DFT results

rhombohedral LaAlO₃ (space group R-3c), Ag at an interstitial site | DFT-r2SCAN | distance between Ag and its nearest neighbor O in the +3 charge state: 1.96 Å | distance between Ag and its nearest neighbor O in the +2 charge state: 2.05 Å | distance between Ag and its nearest neighbor O in the +1 charge state: 2.13 Å